Calculated properties

Formula & Space group & System & Functional & Remark & Density of states within about 0.2 eV of the Fermi energy [states/eV per atom] \\
\hline
tetragonal V$_5$Ru$_2$Fe(100) slab & I4/mmm, No. 139 & 10.3 Å thick film & DFT-r2SCAN & - & 0.863 \\
TiRu6Al5 & Cmmm & (010) surface, 6.3 Å film & optPBE-vdW & - & 0.915 \\
Ir3Ga2Al & P4/mmm & (101) surface, 8.6 Å film & HSEsol & - & 0.172 \\
tetragonal CaPtGeSi$_2$ & I4mm, No. 107 & - & MGGAC & - & 0.258 \\
orthorhombic Pd$_3$Te$_2$(110) slab & Cmcm, No. 63 & 14.8 Å thick film & DFT-HSE06 & - & 0.439 \\
Ba$_2$SrZn & - & film with its surfaces parallel to the (110) planes, around 8 angstroms thick, outermost barium swapped out for lanthanum & optB88-vdW & - & 1.284 \\
trigonal Pt$_3$NiAl$_5$(11$\bar{2}$0) slab & P3m1, No. 156 & 8.3 Å thick film & DFT-PBEsol & - & 0.537 \\
hexagonal Pd$_3$In(10$\bar{1}$0) slab & P6$_3$/mmc, No. 194 & 9.8 Å thick film & HSE12 & doubtful & 0.231 \\